Computed values

monoclinic Fe2O4B in P21/c / r²SCAN+U / net magnetic moment 0.00 μB per atom
tetragonal Co5Fe4 in I4/mmm / DFT-r2SCAN / net magnetic moment 2.32 μB per atom
Sm3MnGaS7 in P63 / DFT-r2SCAN (remark: 4f moments left out) / net magnetic moment 0.00 μB per atom
orthorhombic GaCu3Ca4 in Pmm2 / DFT-PBEsol / net magnetic moment 0.00 μB per atom
high-temperature hexagonal barium aluminum oxide / r²SCAN+rVV10 / net magnetic moment 0.00 μB per atom
rhombohedral ordered HgTe0.8S0.2 in R3m / r²SCAN+rVV10 / net magnetic moment 0.00 μB per atom
trigonal MoTl2F6 in P-3m1 / r²SCAN+U (remark: the magnetic order is undecided) / net magnetic moment 0.22 μB per atom
monoclinic InFe2Y4Ge4 in C2/m / DFT-r2SCAN / net magnetic moment 0.46 μB per atom
orthorhombic ZnNa2Ge in Cmcm / r²SCAN+rVV10 / net magnetic moment 0.00 μB per atom
monoclinic Au5Ba7 in C2/m / DFT-r2SCAN / net magnetic moment 0.00 μB per atom
hexagonal AlCuSm in P-62m / DFT-r2SCAN (remark: 4f moments left out) / net magnetic moment 0.00 μB per atom
tetragonal Cd2GeSe4 in I-42m / r²SCAN+rVV10 / net magnetic moment 0.00 μB per atom
orthorhombic ordered In0.5Al0.5N in Pna21 / r²SCAN+rVV10 / net magnetic moment 0.00 μB per atom
orthorhombic HfMnLiSe4 in Imma / DFT-r2SCAN / net magnetic moment 0.00 μB per atom
trigonal Al6Ni5 in P-3m1 / DFT-r2SCAN / net magnetic moment 0.00 μB per atom
orthorhombic W2VB4 in Immm / DFT-r2SCAN / net magnetic moment 0.00 μB per atom